First-principles data

| Crystal | Space group | Case | Method | Remark | Result |
|---|---|---|---|---|---|
| In$_3$BiSe | P2$_1$/m, No. 11 | (0 1 0) face, film 8.9 angstroms in thickness | HISS+SOC | doubtful: it includes the strain energy of another functional's geometry | surface energy 0.24 J/m2 |
| YPt$_2$Ge | P6$_3$/mmc, No. 194 | - | DFT-r2SCAN | - | density of states within about 0.2 eV of the Fermi level 0.402 states/eV per atom |